Calculated properties

CsH₂AsO₄ (space group P2₁) was studied in MACE-MPA-0 (machine-learned potential) (remark: without LO-TO splitting), where its top zone-centre optical mode equals 2826 1/cm.